DFT results

Crystal	Space group	Case	Theory	Remark	Result
hydroxylated α-Al2O3(0001), with 15.3 bridging OH per nm²	-	reaction O-H* + SiH3(NSi2H6) → O-SiH3* + disilazane (first ligand exchange), 1.37 nm² cell	HSE06-D3(BJ)//r²SCAN+rVV10	r2SCAN+rVV10 missed its lab check on barriers	transition-state energy relative to the adsorbed state 0.81 eV; transition state energy with respect to the isolated reactants 0.03 eV; reverse barrier from the adsorbed products 1.47 eV; overall barrier height, largest energy difference between any state and a later, higher one, counting desorption 0.98 eV
SiO2 on Si(001) (model 2)	-	Si atom (bonded to 3 O at 1.63 to 1.66 Å and 1 Si at 2.42 Å; 0.0 Å from the defect's centre; at the interface) at a Si dangling bond (backed by two O and one Si) (charge +1; at the interface) in a stack	r²SCAN ΔSCF on HSE06 geometries	atoms' shifts narrowly missed their lab check; one small model of the interface; the defect has rebonded away from its first site; the frozen core made Si's shifts 12% too large in test molecules	BE(Si 2p) − mean BE(Si 2p inside defect-free Si) 3.38 eV
a bilayer of WSSe (S-W-Se from the bottom) midway between AbA BcB and AbA CaC stacking	-	sites lettered from the bottom, anions in capitals	optB86b-vdW	not checked against measurements; sensitive to the choice of valence shells	energy measured from that of the AbA BcB registry 18.54 meV per unit cell; interlayer gap Δz between the interfacial atomic planes 3.244 angstrom
a-Si3N4 with 4.3 NH2/nm² and 4.3 NH/nm²	-	imidazole adsorbed, 1.16 nm² cell, gas at 10 Pa	transition-state theory on r²SCAN+rVV10	not checked against measurements; one patch of a glass that a learned potential made; the slab has a lower form	log10 of the equilibrium fractional coverage of the molecular (non-dissociated) precursor state at 250 °C, ignoring its reactions -4.5
amorphous indium-gallium oxide (3:1 In:Ga)	-	In atom (bonded to 6 O; 3.67 Å from the defect) at an O vacancy (charge +2; the missing O was bonded to 2 In and 1 Ga; nearest metals In at 2.4 Å, In at 2.5 Å, Ga at 3.0 Å, In at 3.2 Å and Ga at 3.4 Å)	r²SCAN	not checked against measurements; a learned potential made the glass; without the cell's charged background, about 0.2 eV higher per unit of positive charge; with the core hole its sign may differ	initial-state contribution to the In 1s binding energy shift from the average over In atoms in the defect-free film 0.11 eV; In 1s BE shift (initial state only, same atom, defective minus pristine) 0.08 eV
hydrogen interstitial (H_i) in amorphous In-Zn oxide with In:Zn = 1:1	-	162-atom sample no. 6	HISS	a learned potential made the glass; not checked against measurements; the trap may ionise in a larger cell	depth of the thermodynamic transition level ε(+1/-1) below the CBM, using the most stable site for each charge -0.39 eV
CO on mono-F-terminated Si(100)-(2×1), both dimer atoms carrying one F each	-	coverage 0.85 per nm², reacted: its C on 2 Si, inserted into a surface bond, and in the surface 1 Si-Si bond opened	HSE06-D3//r²SCAN+rVV10	not checked against measurements; other products may be lower	E_ads for reactive adsorption from the gas phase (negative if exothermic) -0.33 eV
clean (110) facet of W	-	reaction [C6H13S]* + HfCp(NMe2)3 → NMe2* + [C6H13S]Hf(C5H5)(NMe2)2 (HfCp(NMe2)3 = (cyclopentadienyl)tris(dimethylamido)hafnium) at a full inhibitor layer of hexanethiol (bound by HexSH → C6H13S* + ½ H2; 6.1 per nm²), less one molecule per cell,, 1.48 nm² cell, gas at 10 Pa	transition-state theory on optB88-vdW//r²SCAN+rVV10	not checked against measurements; from a constrained structure, not a true saddle; the reference layer relaxed to a lower form; with estimated vibrations	log k (base 10, k in s⁻¹) for the surface reaction from the adsorbed state at 250 °C -65.2
amorphous mixed oxide of indium, gallium and zinc in the atomic proportions 1:3:6	-	Ga atom (bonded to 4 O; 2.50 Å from the defect) at an O vacancy (charge +2; the missing O was bonded to 1 Ga and 3 Zn; nearest metals Zn at 2.2 Å, Ga at 2.5 Å, Zn at 2.6 Å, Zn at 2.7 Å and Zn at 3.4 Å)	LAK on r²SCAN geometries	such values missed their lab check; a learned potential made the glass	nuclear quadrupole coupling constant C_Q of ⁷¹Ga 16.8 MHz
gaseous [WBr5]2	-	-	PBE0-D3(BJ)	a ground state's spin is unsure	magnitude of the dipole moment 0.00 D; E_HOMO -7.01 eV; theoretical E_gap (HOMO-LUMO) 2.23 eV; E_ZPE 24.8 kJ mol⁻¹; standard entropy S° at 298 K 702 J/(mol K); wavenumber of the strongest IR-active mode in the harmonic approximation 256 cm^-1
reaction Co(Cp)* → Co(cyclo[CCHCHCHCH])* + H* on Co/Si-terminated CoSi(100) precovered with 13.7 Si per nm²	-	1.17 nm² cell	r²SCAN+rVV10//rev-vdW-DF2	this method puts whole depositions too far uphill; the surface itself rearranges; the layer rearranges into a higher form than its reference, and a lower one may exist; the slab's lower magnetic state isn't used	ΔrE for separately adsorbed species -0.36 eV
Hf(NEtMe)4 adsorbed on hydroxylated monoclinic HfO2(-111), with 2.3 terminal OH and 2.3 bridging OH per nm²	-	coverage 0.76 per nm², intact	rev-vdW-DF2//r²SCAN+rVV10	not checked against measurements	adsorption energy E_ads (negative = exothermic) -1.77 eV
a-SiBCN containing 8 at.% H (Si28B24N54C8H10 cell)	-	reaction B-C + NH3 → B-NH2 + H-C of one molecule with one B-C bond, at one 1.55 Å bond picked as typical, with the attacked B bonded to 2 N and 1 C, and the leaving C to 2 B and 2 Si at angles of 99°, 111° and 118° to the bond	r²SCAN on r²SCAN+rVV10 geometries	barely checked against measurements; the glass is a bond-switching model; this glass's gap and easiest reactions may be those of defects; probably about 0.2 eV too low, to judge by coupled cluster on molecules	transition-state energy relative to the gas-phase molecule and pristine glass 1.87 eV
amorphous mixed oxide of indium, gallium and zinc in the atomic proportions 1:3:2	-	O atom (bonded to 1 In, 1 Ga and 1 Zn; 3.25 Å from the defect) at interstitial H (charge +1; as a hydroxyl; nearest metals Ga at 2.3 Å, Zn at 2.4 Å, Zn at 2.7 Å, Zn at 2.7 Å and Ga at 3.2 Å)	r²SCAN	not checked against measurements; a learned potential made the glass; without the cell's charged background, about 0.2 eV higher per unit of positive charge; with the core hole its sign may differ	initial-state contribution to the O 1s binding energy shift from the average over O atoms in the defect-free film -0.09 eV; O 1s BE shift (initial state only, same atom, defective minus pristine) 0.07 eV
TiP-type ZrP	-	r2SCAN structure	r²SCAN + Boltzmann transport with a constant mean free path	not checked against measurements	transverse orbital magnetoresistance Δρ/ρ at Bλ = 100 T nm (averaged over three axes) 3.7 %; transverse orbital magnetoresistance Δρ/ρ at Bλ = 1000 T nm (averaged over three axes) 93 %; ordinary (orbital) longitudinal magnetoresistance averaged over three axes at a field–mean-free-path product of 100 T nm 2.0 %; ordinary (orbital) longitudinal magnetoresistance averaged over three axes at a field–mean-free-path product of 1000 T nm 33 %
dissociation step *CHC → *CH + *C on the Si-terminated (10-12) facet of NbSi2	-	-	RPBE//rev-vdW-DF2	-	energy barrier for the surface reaction from the adsorbed initial state 1.25 eV
wurtzite AlN co-doped with Ca (8.33% of cation sites) and Si (8.33% of cation sites)	-	stress-free, one quasi-random Al40Ca4Si4N48 cell	r²SCAN	-	longitudinal wave velocity along the c axis at constant electric displacement 10.48 km/s
LuPt2Si2	I4/mmm	-	RPBE	not checked against measurements; the lattice has imaginary phonons at 295 K in one or more functionals	ballistic-limit conductance per cross-sectional area, current crossing the (001) plane 0.707 ×10¹⁵ S/m²; ballistic-limit conductance per cross-sectional area, current crossing the (100) plane 0.616 ×10¹⁵ S/m²; ballistic-limit conductance per cross-sectional area, current crossing the (110) plane 0.610 ×10¹⁵ S/m²; ballistic-limit conductance per cross-sectional area, current crossing the (101) plane 0.645 ×10¹⁵ S/m²; ballistic-limit conductance per cross-sectional area, current crossing the (111) plane 0.628 ×10¹⁵ S/m²; ballistic conductance per area, mean over all planes 0.660 ×10¹⁵ S/m²
wurtzite AlN	-	hydrogen–vacancy complex (H_{i}–V_{Al}), charge 0, Cs symmetry, local vibrational mode: the 2nd highest of 3, a bend or wag of H across its bond to N	RPBE at r²SCAN's lattice	the ground state's spin is unsure	harmonic wavenumber ν̃ 928 cm^-1
reaction Mo((CH3)3CN)2(N(CH3)2)2* → Mo((CH3)3CN)(N(CH3)2)2* + (CH3)3CN* on Mo(111)	-	-	rev-vdW-DF2	this method missed its lab check	energy barrier for the surface reaction from the adsorbed initial state 0.15 eV; TS energy vs. gas-phase reactant -4.62 eV
dissociation of an isolated BOF2 molecule into BOF and F⁻ upon capture of a free electron	-	-	r²SCAN-D4//ωB97X-D3(BJ)	not checked against measurements	minimum energy thermochemically required for the reaction at 0 K 0.05 eV
amorphous mixed oxide of indium, gallium and zinc in the atomic proportions 1:4:1	-	Ga atom (bonded to 5 O; 3.18 Å from the defect) at an O vacancy holding two H (charge +2; as one H on metal and a hydroxyl; the missing O was bonded to 3 Ga; nearest metals Ga at 1.8 Å, Ga at 2.4 Å, Ga at 2.8 Å, Ga at 2.9 Å and Ga at 3.1 Å)	r²SCAN	such values missed their lab check; a learned potential made the glass; the sign means little, as η is near 1	nuclear quadrupole coupling constant C_Q of ⁷¹Ga -6.1 MHz; EFG asymmetry parameter η 0.93
the Σ5 (210)[001] symmetric tilt grain boundary in fluorite CoSi2	-	-	r²SCAN	a lower structure may exist	minimum Co-Co distance 2.56 angstrom; nearest-neighbor Co-Si distance (shortest) 2.20 angstrom; minimum Si-Si distance 2.38 angstrom
amorphous TiO2 with 4.1 OH per nm²	-	(cyclopentadienyl)trimethoxohafnium adsorbed, 1.46 nm² cell	transition-state theory on HSE06-D3(BJ)//r²SCAN+rVV10	not checked against measurements; one patch of a glass that a learned potential made	molecular desorption activation energy from the local Arrhenius slope at 250 °C 2.10 eV; log10 of the molecular desorption rate constant in s⁻¹ at 150 °C -1.2; log10 of the molecular desorption rate constant in s⁻¹ at 250 °C 3.6; log10 of the molecular desorption rate constant in s⁻¹ at 350 °C 6.8; log10 of the molecular desorption rate constant in s⁻¹ at 450 °C 9.2